First-principles data

Fe3Ni20B6 (Fm-3m), neutral Ni vacancy (3-fold site), 29-atom cell by r²SCAN-L => DOS within ~0.4 eV of E_F 0.783 states/eV per atom, spin polarisation in the vicinity of the Fermi level -29.86 %, total magnetization of the cell 12.65 Bohr magnetons, largest local magnetic moment (spin contribution) 3.233 Bohr magnetons
Al4Hf2ZrC6 (R-3m), neutral Zr vacancy, 52-atom cell by HSE06 hybrid DFT => DOS within ~0.4 eV of E_F 0.203 states/eV per atom
orthorhombic Zr3HfTi2Ge2P (Amm2) by HSE06 hybrid DFT => DOS within ~0.4 eV of E_F 0.282 states/eV per atom
Ca3La2 (R-3m), neutral H interstitial, 35-atom cell by r²SCAN+SOC => DOS within ~0.4 eV of E_F 1.237 states/eV per atom
monoclinic Y3Se (yttrium selenide) (C2/m) by r2SCAN meta-GGA => DOS within ~0.4 eV of E_F 1.163 states/eV per atom
rhombohedral Ag3SnSe3 (silver tin selenide) (R-3), substitutional Ga on the Sn site, 1/4 substitution by SOGGA (remark: doubtful: the cells may differ in a second way, such as a distortion that only some of them made, so their differences needn't come from the stated change) => DOS within ~0.4 eV of E_F 0.257 states/eV per atom
hexagonal intermetallic SrPdAu4 (P-6m2), neutral Pd-on-Au antisite (8-fold site), periodic cell with 36 atoms by HISS (remark: doubtful) => DOS within ~0.4 eV of E_F 0.182 states/eV per atom
orthorhombic YSc2RhAl3Si2 (Amm2), neutral Si-site vacancy, periodic cell with 36 atoms by HSE06 hybrid DFT => DOS within ~0.4 eV of E_F 0.288 states/eV per atom
La4AlSn3 (Pmm2), neutral La vacancy (next to 1 Al and 6 Sn), 32-atom cell by DFT-LDA => DOS within ~0.4 eV of E_F 0.816 states/eV per atom
ZrPdIn5 (P4/mmm), Ni substituting for Pd, 25% Ni by r2SCAN meta-GGA => DOS within ~0.4 eV of E_F 0.454 states/eV per atom
monoclinic Sn2GeSi (Cm), neutral Ge-site vacancy (next to 4 Sn), periodic cell with 24 atoms by HISS => DOS within ~0.4 eV of E_F 0.146 states/eV per atom
Ti2Co2Ni2GaAl (P-4m2), neutral Al vacancy, 32-atom cell by DFT (PBEsol) => DOS within ~0.4 eV of E_F 0.856 states/eV per atom, spin polarisation in the vicinity of the Fermi level -0.18 %, total magnetization of the cell 0.594 Bohr magnetons, largest local magnetic moment (spin contribution) 0.077 Bohr magnetons
tetragonal intermetallic Y4Ag3Zn (P4/mmm) by r2SCAN meta-GGA => DOS within ~0.4 eV of E_F 0.720 states/eV per atom
Mg2AgGa8 (Cmmm), Al substituting for Ga (site 3 of 3), 1 in 24 by r2SCAN meta-GGA => DOS within ~0.4 eV of E_F 0.330 states/eV per atom
triclinic La6IrP2Se3 (P-1) by HISS => DOS within ~0.4 eV of E_F 0.436 states/eV per atom
Ca2IrPdN2 (Pmmm) by r2SCAN meta-GGA => DOS within ~0.4 eV of E_F 0.389 states/eV per atom
monoclinic Sn5Se6 (tin selenide) (C2/m) by DFT (PBEsol) => DOS within ~0.4 eV of E_F 0.410 states/eV per atom, Voigt–Reuss–Hill shear modulus 19.70 GPa, Hill-averaged Young's modulus 51.41 GPa, ν_H 0.305
tetragonal La2Cu4As3 (lanthanum copper arsenide) (I-4m2) by optPBE-vdW => DOS within ~0.4 eV of E_F 0.474 states/eV per atom
hexagonal Hf5Si3 (hafnium silicide) (P6_3/mcm), substitutional Sc on the Hf site (15-fold site), x_Sc = 10% by DFT (PBEsol) => DOS within ~0.4 eV of E_F 0.480 states/eV per atom
tetragonal intermetallic Mg3La4Ag (P4/mmm), neutral interstitial N atom, periodic cell with 32 atoms by HISS => DOS within ~0.4 eV of E_F 0.728 states/eV per atom
tetragonal Co8PdS8 (cobalt palladium sulfide) (I4/mmm), substitutional Ni on the Co site, 1/16 substitution by BEEF-vdW => DOS within ~0.4 eV of E_F 0.542 states/eV per atom
hexagonal Hf4AuC2S (P-6m2) by DFT (PBEsol) => DOS within ~0.4 eV of E_F 0.420 states/eV per atom
AgPtAu2Al4 (P21) by DFT-LDA => DOS within ~0.4 eV of E_F 0.187 states/eV per atom
tetragonal intermetallic BaZn3Al4 (P4/mmm), substitutional Si on the Al site, 1/16 substitution by DFT (PBEsol) => DOS within ~0.4 eV of E_F 0.336 states/eV per atom
hexagonal ZrO (P-62m), substitutional Sb on the Zr site (6-fold site), x_Sb = 5.56% by DFT (PBEsol) => DOS within ~0.4 eV of E_F 0.120 states/eV per atom
Mg2RuCoSb2 (C2/c), Cu substituting for Co, 1 in 4 by r²SCAN+rVV10 => DOS within ~0.4 eV of E_F 0.479 states/eV per atom, spin polarisation in the vicinity of the Fermi level 0.24 %, total magnetization of the cell 3.048 Bohr magnetons, largest local magnetic moment (spin contribution) 1.278 Bohr magnetons
orthorhombic intermetallic HfTi3Sn2 (Amm2) by r2SCAN meta-GGA => DOS within ~0.4 eV of E_F 0.761 states/eV per atom, Ti2Sn–Hf2Sn mixing energy (P63/mmc endmembers as reference) 53.4 meV/atom
cubic Yb3PbO (ytterbium lead oxide) (Pm-3m), substitutional Sc on the Yb site, x_Sc = 4.17% by DFT (PBEsol) (remark: doubtful: the average over energy may be far from the value at the Fermi level itself, and can even change the other way) => DOS within ~0.4 eV of E_F 5.684 states/eV per atom
Pt6AuCu5 (Immm), neutral Cu vacancy (site 2 of 3), 36-atom cell by r²SCAN+SOC => DOS within ~0.4 eV of E_F 0.965 states/eV per atom
MgPt4Zn2Ge (P4/mmm), Ni substituting for Zn (next to 4 Ge and 8 Pt), 25% Ni by r²SCAN+SOC => DOS within ~0.4 eV of E_F 0.328 states/eV per atom, total magnetization of the cell 0.745 Bohr magnetons, largest local magnetic moment (spin contribution) 0.612 Bohr magnetons, maximum magnitude of the site-projected orbital moment 0.032 Bohr magnetons
rhombohedral intermetallic BaSrZn2 (R3m) by r2SCAN meta-GGA => DOS within ~0.4 eV of E_F 0.932 states/eV per atom
AlB7P6As2 (P3m1) by GFN1-xTB (tight binding) => DOS within ~0.4 eV of E_F 0.127 states/eV per atom